According to DD-PBE0 on HSE06 geometries, H at an interstitial site paired with La incorporated on the Zr sublattice (H_{i}–La_{Zr}) in monoclinic ZrO2 (P2_1/c) (charge -1, spin 1/2, about C1 symmetry, nucleus: Zr with 7 O at 2.04 to 2.26 Å, 3.34 Å from the atom with the most spin) (remark: hardly checked against measurements for such a metal; this charge is never the stable one; the orbital term is left out, and may be large; the isotropic part lacks core polarization) has an axial ⁹¹Zr hyperfine coupling b (A∥ = a + 2b) of -1.70 MHz. According to DD-PBE0 on HSE06 geometries, W incorporated on the Hf sublattice paired with Si incorporated on the Hf sublattice (W_{Hf}–Si_{Hf}) in ZrHfO4 (Pc) (polar orthorhombic phase, Hf and Zr in alternate (001) planes, charge 0, spin 1, about C1 symmetry, nucleus: Zr with 7 O at 2.06 to 2.26 Å, 3.35 Å from the atom with the most spin) (remark: hardly checked against measurements for such a metal; the isotropic part lacks core polarization) has an axial ⁹¹Zr hyperfine coupling b (A∥ = a + 2b) of 0.36 MHz.